Calculated properties

PBEsol predicts that RbOs2O6 (space group Fd-3m) (-1.5% uniaxial strain along [001]) has a density ρ of 7.191 g cm⁻³, an average nearest-neighbor distance of 2.040 angstrom, a shortest Os–neighbor distance in the first coordination shell of 1.906 angstrom, a first-shell Os bond distance (max.) of 1.917 angstrom and an avg. transverse strain ε_T of 0.443 %. r2SCAN predicts that Al1 Ga3 N4 (space group C2/m, no. 12) has a density ρ of 6.642 g cm⁻³, an average nearest-neighbor distance of 2.062 angstrom, an a-axis length of 9.345 angstrom, a lattice constant b of 4.177 angstrom, a c of 8.366 angstrom and a β (conventional cell) of 116.5 degrees. In the lab, P1 Ti1 (phase not stated) shows a density of 4.08 g/cm³ (hexagonal). LDA predicts that P1 Ti1 (space group P6₃/mmc, no. 194) has a density ρ of 4.352 g cm⁻³, an average nearest-neighbor distance of 2.470 angstrom, an a-axis length of 3.425 angstrom, a c of 5.924 angstrom and an avg. NN distance at the Ti site (6 neighbors) of 2.470 angstrom. PBE gives La1 N2 Y1 (space group P1̄, no. 2) a density ρ of 6.345 g cm⁻³, an average nearest-neighbor distance of 2.487 angstrom, an a-axis length of 6.253 angstrom, a lattice constant b of 7.227 angstrom and a c of 7.249 angstrom.